| crystal | space group | functional | remark | highest zone-center phonon frequency [cm⁻¹] |
|---|---|---|---|---|
| AlCs2Cl5 | P4/mmm, no. 123 | PBEsol+D3(BJ) | without LO-TO splitting | 396 |